PBEsol ΔSCF on r2SCAN+rVV10 geometries gives an N atom (in C2H8NSi; bonded to 2 C and Si, and to Si of the surface) of reacted SiH3(NMe2) (split into C2H8NSi (on Co and Si) and H (on Co and Si)) on bare CoSi2(111), ending in a Si-Co-Si trilayer (coverage 0.91 per nm²) (remark: not checked against measurements; other products may be lower) a core-level N 1s binding-energy shift (relative to N bonded to 2 C and Si in gaseous SiH3(NMe2), after adding the adsorbate-free surface's work function) of 0.18 eV.
PBEsol on r2SCAN geometries predicts that Au replacing Al at the peak of the γ-surface path for a 1/6[112̄] displacement on (111) in Al (space group Fm3̄m) (remark: not checked against measurements) has a segregation energy at the site closest to the fault plane (negative = bound) of -0.032 eV.
transition-state theory on optB88-vdW//r2SCAN+rVV10 gives methanethiol adsorbed on amorphous HfO₂ surface with an OH density of 6.7 nm⁻² (surface cell area 1.19 nm²) (remark: not checked against measurements; one patch of a glass that a learned potential made) an Arrhenius desorption activation energy of the intact molecule at 250 °C of 0.77 eV, a log10 of the molecular desorption rate constant in s⁻¹ at 150 °C of 7.2, a log10 of the molecular desorption rate constant in s⁻¹ at 250 °C of 9.0, a log10 of the molecular desorption rate constant in s⁻¹ at 350 °C of 10.2 and a log10 of the molecular desorption rate constant in s⁻¹ at 450 °C of 11.0.
HSE06 hybrid DFT predicts that a polar-face SiO₂/4H-SiC structure with one C atom near the interface replaced by Si (in 4H-SiC, 3.0 Å from interface 2 on the C face (0001̄) facing SiO₂, bonded to 4 Si) (remark: one site in one model; one charge is only metastable; includes a wider rearrangement of the stack; this method missed its lab check) has a +2/+1 trap level above the valence band edge of 4H-SiC of -0.11 eV, a +2/+1 defect level measured down from the conduction-band bottom of 4H-SiC of 3.24 eV, a +2/+1 CTL referenced to the VBM of amorphous SiO₂ of 2.29 eV and a (+2/+1) charge transition level below the CBM of amorphous SiO₂ of 5.18 eV.
r2SCAN meta-GGA predicts that (Sr, Ti)-codoped w-AlN with Sr on 8.33% and Ti on 8.33% of cation sites (σ = 0, single SQS configuration, Al₄₀Sr₄Ti₄N₄₈) (remark: the same calculation in r2SCAN+rVV10 missed its lab check) has a k_t² of 6.0 %.
PBE0-D3(BJ)//ωB97X-D3(BJ) gives the gas-phase reaction MoCl5 + Si(OCH3)(OSiH3)3 → Mo(OSi(OSiH3)3)Cl4 + CH3Cl (second reactant: a molecular model of a methoxy group; surface modeled: silica) (remark: not checked against measurements) a ΔH_rxn at 298 K of -68.6 kJ/mol.
r2SCAN on r2SCAN+rVV10 geometries gives a slab model of the orthorhombic Pca21 Hf₀.₅Zr₀.₅O₂ (110) surface (free-standing, 8 cation layers) (c as the polar axis, Hf and Zr alternating plane by plane, each face of the 37 Å² slab cell carrying 1 × (NH instead of O)) (remark: not checked against measurements) a surface energy γ (mean of both faces, relative to the crystal and free NH3 and H2O at 0 K) of 2.24 J m⁻², an excess energy over the bulk monoclinic (P21/c) polymorph and free NH₃ and H₂O molecules at 0 K of 698.6 meV per cation, a parent-crystal ΔE vs. bulk monoclinic (P21/c) of 55.3 meV per cation and a reaction energy ΔE per replacement of O with NH on the pristine film, consuming NH₃ and releasing H₂O (negative if favourable) of 1.189 eV.
r2SCAN meta-GGA predicts that S on O's site next to interstitial O in α-quartz SiO2 (space group P3221) (charge +1, C1 symmetry, atom: the defect's O, with 1 S and 1 Si as neighbours) has a maximum eigenvalue of the atom's 3×3 on-site Hessian block (all other atoms frozen) of 46.3 eV/Å², a second-largest eigenvalue of the single-atom Hessian (all other atoms frozen) of 16.5 eV/Å² and a lowest eigenvalue of the single-atom Hessian (all other atoms frozen) of 3.21 eV/Å².